Crystal  Space group  Case  Functional  Result
CdZn3Se3Te  P3m1  +1.5% uniaxial strain along [11-20], other dimensions held  HSE06  calculated smallest direct gap 0.689 eV; energy relative to the unstrained cell 1.461 meV/atom; uniaxial stress, positive in tension 1.185 GPa
Sr2RhGa  R3m  -  r2SCAN+SOC  density of states within about 0.2 eV of the Fermi level 0.676 states/eV per atom